First-principles data

hybrid DFT (HSE06) run on NbMo2Se6, neutral Se-site vacancy (VSe) (next to 3 Mo) in a sheet, 27 atoms per supercell (remark: doubtful) finished: E_vac − EF = 5.71 eV
DFT (r2SCAN) run on Au4Cu(101) surface in I4/mmm, 8.5 Å thick film finished: E_vac − EF = 4.97 eV